DFT results

GaSb (R-3m) by r2SCAN+rVV10 (remark: doubtful: it includes the strain energy of another functional's geometry) -> ΔHf -0.12 eV atom⁻¹; vs expt.: GaSb (F-43m): formation enthalpy -41.8 kJ/mol (298 K)
defect chalcopyrite CoGa2S4 by MACE-MPA-0 (machine-learned potential) -> ΔHf -0.53 eV atom⁻¹
ScRbO2 (#166) by DFT-LDA -> ΔHf -2.93 eV atom⁻¹
Ca3GaO (#221) by MACE-MPA-0 (machine-learned potential) -> ΔHf -1.44 eV atom⁻¹